{"compound": "SrBa", "space_group": "P6_3/mmc, hexagonal", "method": "DFT-PBEsol", "density of states within about 0.2 eV of the Fermi energy [states/eV per atom]": 1.343, "direction-averaged Drude plasma frequency [eV]": 1.977, "Drude plasma frequency for light polarized in the basal plane [eV]": 1.869, "ħω_p,c [eV]": 2.177, "direction-averaged resistivity scaling figure of merit (ρ0λ) [10⁻¹⁶ Ω m²]": 36.38, "product of resistivity and electron mean free path in the ab plane [10⁻¹⁶ Ω m²]": 42.04}
{"compound": "CrY2N", "space_group": "R-3m, rhombohedral", "system": "(0001) biaxial strain, ε = +1.5%", "method": "PBEsol+SOC", "density of states within about 0.2 eV of the Fermi energy [states/eV per atom]": 0.965, "largest atomic spin magnetic moment [μ_B]": 3.775, "maximum absolute m_orb over all atomic sites [μ_B]": 0.024}
{"compound": "Al3Li2NiY3", "space_group": "P-62m, hexagonal", "method": "hybrid DFT (HSE06)", "density of states within about 0.2 eV of the Fermi energy [states/eV per atom]": 0.456, "spin polarisation of the electronic states near the Fermi level [%]": -37.97, "largest atomic spin magnetic moment [μ_B]": 0.169}
{"compound": "Mo2TiSe6", "space_group": "P3m1, trigonal", "method": "HSE06+D3(BJ)", "density of states within about 0.2 eV of the Fermi energy [states/eV per atom]": 0.099, "shear modulus (VRH average) [GPa]": 42.74, "polycrystalline Young's modulus (Hill) [GPa]": 104.3, "second-order elastic constant C11 [GPa]": 190.4, "second-order elastic constant C12 [GPa]": 54.62, "second-order elastic constant C13 [GPa]": 18.13}
{"compound": "HfInSn", "space_group": "Cmcm", "method": "DFT (LDA)", "density of states within about 0.2 eV of the Fermi energy [states/eV per atom]": 0.497}
{"compound": "ZnCuY", "space_group": "Cmcm, orthorhombic", "system": "in the unit cell of YPdZn", "method": "hybrid DFT (HSE06)", "density of states within about 0.2 eV of the Fermi energy [states/eV per atom]": 0.506}
{"compound": "CrTi4", "space_group": "I4/m, tetragonal", "system": "(001) biaxial strain, ε = +3%", "method": "OFR2", "density of states within about 0.2 eV of the Fermi energy [states/eV per atom]": 1.392, "total energy per atom referenced to zero strain [meV/atom]": 16.33, "average in-plane normal stress (+ tensile, − compressive) [GPa]": 5.772}
{"compound": "W4NbZr", "space_group": "F-43m, cubic", "method": "DFT-PBEsol", "density of states within about 0.2 eV of the Fermi energy [states/eV per atom]": 0.496, "shear modulus (VRH average) [GPa]": 94.67, "polycrystalline Young's modulus (Hill) [GPa]": 251.5, "second-order elastic constant C11 [GPa]": 350.9, "second-order elastic constant C12 [GPa]": 191.2, "second-order elastic constant C44 [GPa]": 106.1}
{"compound": "AuPt2Mg3", "space_group": "P4/mmm, tetragonal", "system": "(110) biaxial strain, ε = +1.5%", "method": "DFT (LDA)", "density of states within about 0.2 eV of the Fermi energy [states/eV per atom]": 0.250}
{"compound": "Hf2CSn MAX phase", "system": "[1-100], [0001] shear strain component = +6.75%", "method": "OFR2", "density of states within about 0.2 eV of the Fermi energy [states/eV per atom]": 0.384}
{"compound": "CuPtRhTa", "space_group": "F-43m, cubic", "method": "r²SCAN+rVV10", "density of states within about 0.2 eV of the Fermi energy [states/eV per atom]": 0.691, "average electron speed at the Fermi level [10⁵ m/s]": 3.950}
{"compound": "CuMo", "space_group": "P2_1/m, monoclinic", "system": "in the unit cell of MoAg", "method": "DFT (r2SCAN)", "density of states within about 0.2 eV of the Fermi energy [states/eV per atom]": 0.556, "direction-averaged Drude plasma frequency [eV]": 4.840, "direction-averaged resistivity scaling figure of merit (ρ0λ) [10⁻¹⁶ Ω m²]": 11.45}
{"compound": "Au3Pt", "space_group": "C2/m, monoclinic", "system": "(001) biaxial strain, ε = +2.4%", "method": "hybrid DFT (HSE06)", "remark": "doubtful: the average over energy may be far from the value at the Fermi level itself, and can even change the other way", "density of states within about 0.2 eV of the Fermi energy [states/eV per atom]": 0.269}
{"compound": "CuBa2Se3", "space_group": "Immm, orthorhombic", "method": "mBEEF", "density of states within about 0.2 eV of the Fermi energy [states/eV per atom]": 0.121}
{"compound": "CdNaRbF6", "space_group": "P312, trigonal", "system": "[11-20], [0001] shear strain component = +3%", "method": "r²SCAN+D3(BJ)", "density of states within about 0.2 eV of the Fermi energy [states/eV per atom]": 1.217}
{"compound": "Ir7Cd", "space_group": "Fm-3m", "system": "on the lattice of Ir7In", "method": "SCAN", "remark": "doubtful", "density of states within about 0.2 eV of the Fermi energy [states/eV per atom]": 0.733}
{"compound": "Sn2Si3C4Ge", "space_group": "R3m", "system": "at 6 GPa", "method": "DFT (LDA)", "density of states within about 0.2 eV of the Fermi energy [states/eV per atom]": 0.119}
{"compound": "SrAlGa4", "space_group": "P6/mmm", "system": "on the lattice of SrMgGa4", "method": "r²SCAN+SOC", "density of states within about 0.2 eV of the Fermi energy [states/eV per atom]": 0.320}
{"compound": "Ta3NbRh4In2", "space_group": "Amm2", "method": "LDA (VWN)", "density of states within about 0.2 eV of the Fermi energy [states/eV per atom]": 0.770}
{"compound": "Pd2VNb", "space_group": "P4/mmm, tetragonal", "method": "optB88-vdW", "density of states within about 0.2 eV of the Fermi energy [states/eV per atom]": 0.950}
{"compound": "CrMoCo8", "space_group": "P4/m", "method": "DFT (r2SCAN)", "remark": "doubtful", "density of states within about 0.2 eV of the Fermi energy [states/eV per atom]": 0.808, "spin polarisation of the electronic states near the Fermi level [%]": -66.03, "largest atomic spin magnetic moment [μ_B]": 2.610}
{"compound": "Cd2Co2Ge", "space_group": "P-3m1, trigonal", "method": "TPSS", "density of states within about 0.2 eV of the Fermi energy [states/eV per atom]": 0.764}
{"compound": "Ir3Pt", "space_group": "Cmmm, orthorhombic", "method": "OFR2", "density of states within about 0.2 eV of the Fermi energy [states/eV per atom]": 1.197, "average electron speed at the Fermi level [10⁵ m/s]": 4.601}
{"compound": "WSe4", "space_group": "P4/mcc", "method": "LDA+SOC", "remark": "doubtful", "density of states within about 0.2 eV of the Fermi energy [states/eV per atom]": 0.512}
{"compound": "RhMo", "space_group": "P4/mmm, tetragonal", "method": "v2-sregTM", "density of states within about 0.2 eV of the Fermi energy [states/eV per atom]": 0.525, "average electron speed at the Fermi level [10⁵ m/s]": 7.193}
{"compound": "Zn2Pd2MgBa", "space_group": "P-3m1, trigonal", "system": "(11-20) biaxial strain, ε = +1%", "method": "hybrid DFT (HSE06)", "density of states within about 0.2 eV of the Fermi energy [states/eV per atom]": 0.341, "total energy per atom referenced to zero strain [meV/atom]": 0.956, "average in-plane normal stress (+ tensile, − compressive) [GPa]": 0.757}
{"compound": "cubic rhenium trioxide", "system": "[111] axis strained uniaxially by +1%", "method": "MS-B86bl", "density of states within about 0.2 eV of the Fermi energy [states/eV per atom]": 0.225, "average electron speed at the Fermi level [10⁵ m/s]": 8.589, "total energy per atom referenced to zero strain [meV/atom]": 0.775, "uniaxial normal stress (compression negative) [GPa]": 1.977}
{"compound": "CdPt5P", "space_group": "P4/mmm, tetragonal", "method": "vdW-DF3-opt1", "density of states within about 0.2 eV of the Fermi energy [states/eV per atom]": 0.451}
{"compound": "AlAuPt2", "space_group": "P4/mmm, tetragonal", "method": "HSE12", "density of states within about 0.2 eV of the Fermi energy [states/eV per atom]": 0.111, "shear modulus (VRH average) [GPa]": 86.94, "polycrystalline Young's modulus (Hill) [GPa]": 229.8, "second-order elastic constant C11 [GPa]": 300.7, "second-order elastic constant C12 [GPa]": 144.2, "second-order elastic constant C13 [GPa]": 186.7}
{"compound": "Zr4N2AsSb", "space_group": "P-6m2", "method": "mBEEF", "density of states within about 0.2 eV of the Fermi energy [states/eV per atom]": 0.365}
{"compound": "Mo2Nb", "space_group": "Cmmm, orthorhombic", "system": "in the unit cell of WMo2", "method": "DFT (r2SCAN)", "density of states within about 0.2 eV of the Fermi energy [states/eV per atom]": 0.487, "direction-averaged Drude plasma frequency [eV]": 8.116, "direction-averaged resistivity scaling figure of merit (ρ0λ) [10⁻¹⁶ Ω m²]": 6.924}
{"compound": "Ni3SrSi2", "space_group": "P6/mmm, hexagonal", "method": "optB88-vdW", "density of states within about 0.2 eV of the Fermi energy [states/eV per atom]": 0.670}